First-principles data

Task: estimate the r²SCAN+rVV10 result for Al2ZrS5 (P2_1/m, monoclinic).
Answer: ΔEf -1.39 eV atom⁻¹

Task: estimate the r²SCAN+rVV10 result for Mo2S5 (C2/c).
Answer: ΔEf -0.48 eV atom⁻¹

Q: What does r²SCAN+U give for Cu2CoScO5 (C2/m, monoclinic)?
A: The ΔEf is -1.74 eV atom⁻¹.

Q: What does r2SCAN meta-GGA give for InRhVO6 (P-1, triclinic)?
A: The ΔEf is -1.63 eV atom⁻¹.

Q: What does r2SCAN meta-GGA give for ZnAl2S4 (Fd-3m)?
A: The ΔEf is -1.20 eV atom⁻¹.

Task: estimate the r2SCAN meta-GGA result for Li2CoFeAlS5 (P1).
Answer: ΔEf -1.03 eV atom⁻¹

Task: estimate the r2SCAN meta-GGA result for SrZr2NbN5 (P21/c).
Answer: ΔEf -1.49 eV atom⁻¹

Task: estimate the r²SCAN+U result for SrMnFe4O8 (P-31m, trigonal).
Answer: ΔEf -1.94 eV atom⁻¹

Task: estimate the r2SCAN meta-GGA result for Mo4C (P2/m, monoclinic).
Answer: ΔEf 0.14 eV atom⁻¹

Task: estimate the r²SCAN+rVV10 result for MnVSe3F (C2/m, monoclinic).
Answer: ΔEf -1.32 eV atom⁻¹

Q: What does r2SCAN meta-GGA give for bismuth oxide (R3, rhombohedral)?
A: The ΔEf is -1.10 eV atom⁻¹.
In the lab, Bi2O3 (P21/c) shows a formation enthalpy of -577.4 kJ/mol, or -1.197 eV/atom (298 K).

Task: estimate the r2SCAN meta-GGA result for MgMoO (P4/mmm, tetragonal).
Answer: ΔEf -1.75 eV atom⁻¹

Q: What does r2SCAN meta-GGA give for Mn7C (C2/m, monoclinic)?
A: The ΔEf is -0.01 eV atom⁻¹.

Task: estimate the r²SCAN+U result for CuNiO2 (C2/m).
Answer: ΔEf -0.94 eV atom⁻¹

Q: What does r2SCAN meta-GGA give for La2NbO4 (P4/n, tetragonal)?
A: The ΔEf is -3.17 eV atom⁻¹.

Task: estimate the r²SCAN+U result for BaNiTiO4 (P1, triclinic).
Answer: ΔEf -2.76 eV atom⁻¹

Q: What does r2SCAN meta-GGA give for Co3B2 (Cmc2_1, orthorhombic)?
A: The ΔEf is -0.14 eV atom⁻¹.

Q: What does r2SCAN meta-GGA give for Hf6Zr2C (R-3m, rhombohedral)?
A: The ΔEf is -0.24 eV atom⁻¹.

Task: estimate the r²SCAN+U result for Ti2V9O12 (C2, monoclinic).
Answer: ΔEf -2.33 eV atom⁻¹

Q: What does r²SCAN+U give for Mn2Fe3F13 (Cmmm)?
A: The ΔEf is -2.72 eV atom⁻¹.

Task: estimate the r²SCAN+rVV10 result for In2SiS5 (Pc, monoclinic).
Answer: ΔEf -0.74 eV atom⁻¹

Task: estimate the LAK result for SrCaSi (F-43m).
Answer: ΔEf -0.42 eV atom⁻¹

Task: estimate the r²SCAN+rVV10 result for ZrWSe4 (P312).
Answer: ΔEf -1.08 eV atom⁻¹

Q: What does r²SCAN+rVV10 give for TlBiHg4S4 (F-43m, cubic)?
A: The ΔEf is 0.02 eV atom⁻¹.